Computed values

BeSeO4 (beryllium selenate) in P3_121, No. 152 | r2SCAN+rVV10 | net magnetic moment μ 0.00 μB/atom
Mn7Sb2S10 in C2/m, No. 12 | r2SCAN+rVV10 | net magnetic moment μ 0.00 μB/atom
MgAl3ZrN5 in R3m, No. 160 | r²SCAN | net magnetic moment μ 0.00 μB/atom
Gd2Mn2Ni5Cu3 in Cmcm | r²SCAN | net magnetic moment μ 0.50 μB/atom
zincblende indium monobismuthide | r2SCAN+rVV10 | net magnetic moment μ 0.00 μB/atom
GaMoO2 in P2/c, No. 13 | r²SCAN | net magnetic moment μ 0.00 μB/atom
Y2ScN2Cl in P6_3/mmc, No. 194 | r²SCAN | net magnetic moment μ 0.00 μB/atom
RbTiO(NO3)3 in P2_1/c, No. 14 | r2SCAN+rVV10 | net magnetic moment μ 0.00 μB/atom
Ta3Rh4In2Sb3 in P-43m | r2SCAN+rVV10 | net magnetic moment μ 0.00 μB/atom
Er2Au2Sn in P42/mnm | r²SCAN (remark: 4f moments left out) | net magnetic moment μ 0.00 μB/atom
Y3Mg2In11Sn2N18 in P3, No. 143 | r²SCAN | net magnetic moment μ 0.00 μB/atom
Tm5Mg2S8 in Immm | r²SCAN (remark: 4f moments left out) | net magnetic moment μ 0.00 μB/atom
KSr3Ti2Ta2O12 in P-4m2 | r²SCAN | net magnetic moment μ 0.00 μB/atom
RaTl in Cmcm, No. 63 | r²SCAN | net magnetic moment μ 0.00 μB/atom
Ba6Ag2Zn in Fmmm, No. 69 | r2SCAN+rVV10 | net magnetic moment μ 0.00 μB/atom
LiMn3Ge2Te6 in C2/m | r²SCAN | net magnetic moment μ 1.17 μB/atom